* Cr<sub>3</sub>Al<sub>2</sub>CoS<sub>8</sub> (space group R3m): r²SCAN rms displacement along one axis at 298 K (Co) 0.087 Å, rms displacement along one axis at 298 K (Al) 0.081 Å, rms displacement along one axis at 298 K (Cr) 0.074 Å, rms displacement along one axis at 298 K (S) 0.078 Å
* VPb<sub>2</sub>O<sub>2</sub>F<sub>5</sub> (space group P-1): r²SCAN rms displacement along one axis at 298 K (Pb) 0.119 Å, rms displacement along one axis at 298 K (V) 0.103 Å, rms displacement along one axis at 298 K (O) 0.140 Å, rms displacement along one axis at 298 K (F) 0.134 Å
* scheelite-type RbIO<sub>4</sub>: r²SCAN rms displacement along one axis at 298 K (Rb) 0.149 Å, rms displacement along one axis at 298 K (I) 0.131 Å, rms displacement along one axis at 298 K (O) 0.166 Å
* CsHBrCl (space group Ima2): r2SCAN+rVV10 rms displacement along one axis at 298 K (Cs) 0.210 Å, rms displacement along one axis at 298 K (H) 0.244 Å, rms displacement along one axis at 298 K (Br) 0.216 Å, rms displacement along one axis at 298 K (Cl) 0.230 Å
* InBa<sub>4</sub>SbO<sub>8</sub> (space group Cmmm): r²SCAN rms displacement along one axis at 298 K (Ba) 0.084 Å, rms displacement along one axis at 298 K (In) 0.063 Å, rms displacement along one axis at 298 K (Sb) 0.058 Å, rms displacement along one axis at 298 K (O) 0.100 Å
* Mn2TiS4 (space group C2/m): r²SCAN rms displacement along one axis at 298 K (Mn) 0.105 Å, rms displacement along one axis at 298 K (Ti) 0.094 Å, rms displacement along one axis at 298 K (S) 0.091 Å
* pyrite-type IrO<sub>2</sub>: r²SCAN rms displacement along one axis at 298 K (Ir) 0.040 Å, rms displacement along one axis at 298 K (O) 0.057 Å
* rhombohedral KZn2(BO3)Cl2 (space group R32, rhombohedral): r²SCAN rms displacement along one axis at 298 K (K) 0.194 Å, rms displacement along one axis at 298 K (Zn) 0.116 Å, rms displacement along one axis at 298 K (B) 0.110 Å, rms displacement along one axis at 298 K (O) 0.134 Å, rms displacement along one axis at 298 K (Cl) 0.182 Å
* FeNiLaCaO<sub>6</sub> (space group Pc): r2SCAN+U rms displacement along one axis at 298 K (Ca) 0.085 Å, rms displacement along one axis at 298 K (La) 0.071 Å, rms displacement along one axis at 298 K (Ni) 0.058 Å, rms displacement along one axis at 298 K (Fe) 0.056 Å, rms displacement along one axis at 298 K (O) 0.084 Å
* La<sub>2</sub>Sr<sub>2</sub>O<sub>5</sub> (space group Cmce): r²SCAN rms displacement along one axis at 298 K (Sr) 0.088 Å, rms displacement along one axis at 298 K (La) 0.073 Å, rms displacement along one axis at 298 K (O) 0.100 Å
* orthorhombic Ga2NiTb (space group Cmcm, No. 63): r²SCAN rms displacement along one axis at 298 K (Tb) 0.080 Å, rms displacement along one axis at 298 K (Ni) 0.081 Å, rms displacement along one axis at 298 K (Ga) 0.086 Å
* BiGaAlSe4 (space group P4/nnc): r2SCAN+rVV10 rms displacement along one axis at 298 K (Bi) 0.115 Å, rms displacement along one axis at 298 K (Ga) 0.113 Å, rms displacement along one axis at 298 K (Al) 0.107 Å, rms displacement along one axis at 298 K (Se) 0.110 Å
* PtGeSeS<sub>2</sub> (space group C2/m): r2SCAN+rVV10 rms displacement along one axis at 298 K (Pt) 0.100 Å, rms displacement along one axis at 298 K (Ge) 0.108 Å, rms displacement along one axis at 298 K (Se) 0.106 Å, rms displacement along one axis at 298 K (S) 0.115 Å
* YBO<sub>3</sub> (space group R-3c): r²SCAN rms displacement along one axis at 298 K (Y) 0.076 Å, rms displacement along one axis at 298 K (B) 0.077 Å, rms displacement along one axis at 298 K (O) 0.094 Å
* MgCoGaO4 (space group P4122): r2SCAN+U rms displacement along one axis at 298 K (Mg) 0.064 Å, rms displacement along one axis at 298 K (Co) 0.049 Å, rms displacement along one axis at 298 K (Ga) 0.057 Å, rms displacement along one axis at 298 K (O) 0.063 Å
* CuYO<sub>3</sub> (space group Pnma): r²SCAN rms displacement along one axis at 298 K (Y) 0.067 Å, rms displacement along one axis at 298 K (Cu) 0.067 Å, rms displacement along one axis at 298 K (O) 0.077 Å
* ScZn<sub>2</sub>SbO<sub>6</sub> (space group R3): r²SCAN rms displacement along one axis at 298 K (Zn) 0.086 Å, rms displacement along one axis at 298 K (Sc) 0.065 Å, rms displacement along one axis at 298 K (Sb) 0.054 Å, rms displacement along one axis at 298 K (O) 0.077 Å
* WTe<sub>2</sub> (space group R3m): r2SCAN+rVV10 rms displacement along one axis at 298 K (W) 0.079 Å, rms displacement along one axis at 298 K (Te) 0.083 Å
* AuMn<sub>3</sub>N (space group Pm-3m): r²SCAN rms displacement along one axis at 298 K (Mn) 0.069 Å, rms displacement along one axis at 298 K (Au) 0.071 Å, rms displacement along one axis at 298 K (N) 0.064 Å
* Sr4AlRuO8 (space group Cmmm): r²SCAN rms displacement along one axis at 298 K (Sr) 0.074 Å, rms displacement along one axis at 298 K (Al) 0.062 Å, rms displacement along one axis at 298 K (Ru) 0.052 Å, rms displacement along one axis at 298 K (O) 0.081 Å
* Ba2Ir3O9 (space group I23): r²SCAN rms displacement along one axis at 298 K (Ba) 0.096 Å, rms displacement along one axis at 298 K (Ir) 0.059 Å, rms displacement along one axis at 298 K (O) 0.081 Å
* cubic RhLiO<sub>2</sub>: r²SCAN rms displacement along one axis at 298 K (Li) 0.154 Å, rms displacement along one axis at 298 K (Rh) 0.060 Å, rms displacement along one axis at 298 K (O) 0.078 Å
* BaZnSe<sub>2</sub>O<sub>8</sub> (space group R-3): r²SCAN rms displacement along one axis at 298 K (Ba) 0.108 Å, rms displacement along one axis at 298 K (Zn) 0.094 Å, rms displacement along one axis at 298 K (Se) 0.083 Å, rms displacement along one axis at 298 K (O) 0.110 Å
* ScIn2S4 (space group Imma): r²SCAN rms displacement along one axis at 298 K (Sc) 0.110 Å, rms displacement along one axis at 298 K (In) 0.117 Å, rms displacement along one axis at 298 K (S) 0.114 Å
* Ba<sub>4</sub>Te<sub>3</sub>Se (space group Cmmm): r2SCAN+rVV10 rms displacement along one axis at 298 K (Ba) 0.112 Å, rms displacement along one axis at 298 K (Te) 0.111 Å, rms displacement along one axis at 298 K (Se) 0.116 Å
* CaCuSb (space group P63/mmc): r²SCAN rms displacement along one axis at 298 K (Ca) 0.105 Å, rms displacement along one axis at 298 K (Cu) 0.117 Å, rms displacement along one axis at 298 K (Sb) 0.091 Å
* Cr<sub>5</sub>NiS<sub>8</sub> (space group P2/m): r²SCAN rms displacement along one axis at 298 K (Ni) 0.093 Å, rms displacement along one axis at 298 K (Cr) 0.073 Å, rms displacement along one axis at 298 K (S) 0.076 Å
* h-InYO<sub>3</sub>: r²SCAN rms displacement along one axis at 298 K (Y) 0.065 Å, rms displacement along one axis at 298 K (In) 0.065 Å, rms displacement along one axis at 298 K (O) 0.077 Å
* SrTa2O6 (space group C2/m): r²SCAN rms displacement along one axis at 298 K (Sr) 0.093 Å, rms displacement along one axis at 298 K (Ta) 0.064 Å, rms displacement along one axis at 298 K (O) 0.091 Å
* Bi<sub>2</sub>YO<sub>4</sub>Br (space group P4/mmm): r²SCAN rms displacement along one axis at 298 K (Y) 0.077 Å, rms displacement along one axis at 298 K (Bi) 0.075 Å, rms displacement along one axis at 298 K (O) 0.085 Å, rms displacement along one axis at 298 K (Br) 0.121 Å
* CoGa3 (space group P42/mnm): r²SCAN rms displacement along one axis at 298 K (Co) 0.067 Å, rms displacement along one axis at 298 K (Ga) 0.112 Å
* FrY3F10 (space group Fm-3m): r²SCAN rms displacement along one axis at 298 K (Fr) 0.091 Å, rms displacement along one axis at 298 K (Y) 0.069 Å, rms displacement along one axis at 298 K (F) 0.100 Å